Calculated properties

Formula	Symmetry	System	Functional	Remark	Result
Ru	P63/mmc, #194	open [1-100] step on the (0001) surface, stepped (1 1 -2 11) face without reconstruction, monolayer steps, 7.4 Å terrace width, two alternating step edges averaged	r2SCAN+rVV10 on rescaled PBEsol geometries	such dipoles came out smaller than the few measured ones	step-induced dipole moment μ per edge repeat (μ > 0 lowers the work function) 0.416 D
beta-Si3N4	P63/m, #176	N monovacancy next to Mg on the Si site, charge 0, spin 1/2, on the N site with 3 Si at a mean 1.73 Å, about Cs symmetry, nucleus: N with 3 Si at 1.69 to 1.76 Å, 1.69 Å from the atom with the most spin, mean of 2 alike	HSE06	this charge is never the stable one	principal component of A(¹⁴N) with the smallest absolute value 3.76 MHz; ¹⁴N HFC principal value A_ii (second largest in magnitude) 3.82 MHz; largest-magnitude principal value of the ¹⁴N hyperfine tensor 8.48 MHz; core contribution to A_iso(¹⁴N) -1.33 MHz